According to DFT (r2SCAN), the (100) surface of Bi2SnS4 [Pnma] has an ionisation energy of 5.3 eV.
At the r2SCAN+rVV10 level, the (001) surface of Ge8Se7S [P-1] shows an ionisation energy of 5.0 eV.